{"compound": "Si(110), with one H on each top Si atom, after adsorbing 9.6 H per nm²", "system": "1.25 nm² cell", "method": "rev-vdW-DF2//r2SCAN+rVV10", "remark": "a rebuilt layer, which a real surface needn't reach; r2SCAN+rVV10 missed its lab check on level shifts", "vacuum level shift relative to the unmodified surface, referenced to the electrostatic potential deep in the slab [eV]": 0.07}
{"compound": "tetragonal SrTiO₃(001) with SrO termination, initially bare, after uptake of 0.8 HF/nm²", "system": "1.21 nm² cell", "method": "r2SCAN+rVV10", "vacuum level shift relative to the unmodified surface, referenced to the electrostatic potential deep in the slab [eV]": 0.54}